Calculated properties

| crystal | symmetry | system | method | remark | result |
|---|---|---|---|---|---|
| Hg3Zn2Te5 | I-4m2 | -2.4% uniaxial strain along [001] | r2SCAN | - | lowest zone-centre optic mode frequency (negative when imaginary) 16.89 cm-1 |
| Al3BAs4 | Amm2 | - | AK13 | - | calculated bandgap 1.12 eV |
| Rh-Pd-Cu-Al compound RhPdCuAl | F$\bar{4}$3m | - | WC | - | electronic density of states near the Fermi level (within about 0.2 eV) 0.282 states/eV per atom; mean Fermi speed 6.221 10⁵ m/s |
| titanium iridium antimonide Ti$_6$IrSb | Pm$\bar{3}$ | - | optB88-vdW | - | v$_t$ (polycrystal) 2.131 km s⁻¹; Debye temperature from elastic constants 280.7 K |
| Ta-W compound Ta$_4$W | I4/m | - | r²SCAN+SOC | - | V/N 17.6 A^3/atom |
| S$_2$Se$_2$SnTi | P$\bar{3}$m1 | lattice fixed to that of TiPtS$_2$Se$_2$ | r²SCAN+D3(BJ) | without LO-TO splitting | maximum zone-center phonon frequency (no LO-TO splitting) 349 cm-1 |
| CSi$_2$Sn$_5$ | P3m1 | - | HSE06 | - | lowest zone-centre optic mode frequency (negative when imaginary) 34.99 cm-1 |
| hafnium ruthenium rhodium boride HfRuRh$_2$B | P4/mmm | - | MACE-MPA-0 (machine-learned potential) | - | lowest zone-centre optic mode frequency (negative when imaginary) 111.9 cm-1 |